First-principles data

## Ba₂YPdO₆ in Fm3̄m
DFT (r2SCAN) results
incompressibility: 141 GPa

## SrCuScSe₃ in Cmcm
DFT (r2SCAN) results
incompressibility: 56 GPa

## ScPt2Ga in Cmcm
DFT (r2SCAN) results
incompressibility: 160 GPa

## LaCo₂SnSb in P4/nmm
DFT (r2SCAN) results
incompressibility: 103 GPa

## PbU₂S₅ in P2₁/c
DFT (r2SCAN) results
incompressibility: 52 GPa

## Sc₆CrTe₂ in P6̄2m
DFT (r2SCAN) results
incompressibility: 66 GPa

## CaLaRhGe₂ in C2/m
DFT (r2SCAN) results
incompressibility: 71 GPa

## Y9Al3N2 in P-3m1
DFT (r2SCAN) results
incompressibility: 71 GPa

## PtC₈H₁₂S₄ in P1̄
r2SCAN+rVV10 results
incompressibility: 12 GPa

## Ca₂Mn₂N₃ in C2/m
DFT (r2SCAN) results
incompressibility: 108 GPa

## TaTe₂ in R3̄m
r2SCAN+rVV10 results
incompressibility: 34 GPa

## TiCrGe in Pnma
DFT (r2SCAN) results
incompressibility: 116 GPa

## CaPb in P4/mmm
DFT (r2SCAN) results
incompressibility: 39 GPa

## ScNb₄Ru₅ in P4/mmm
DFT (r2SCAN) results
incompressibility: 219 GPa

## CaMgPd2Si2 in P-3m1
DFT (r2SCAN) results
incompressibility: 87 GPa

## MoNi₉Zn₂ in P4/mmm
DFT (r2SCAN) results
incompressibility: 211 GPa